When AuSnIn2 (Pm, monoclinic) (on the lattice of AuAgIn2) is calculated with hybrid DFT (HSE06), the calculated band gap is 0.00 eV.
We ran hybrid DFT (HSE06) on BeHgMg2S4 (R3m, rhombohedral) and found that its elastic Debye temperature is 281.0 K.
When YSi2TaO8 (I-4m2, tetragonal) is calculated with hybrid DFT (HSE06), the calculated smallest direct gap is 5.227 eV and the hole mass (harmonic mean over directions) is 2.397 m_e.
We ran hybrid DFT (HSE06) on LaYO2H2 (P-4m2) (2 + 2 superlattice) and found that its volume is 13.6 Å³ per atom.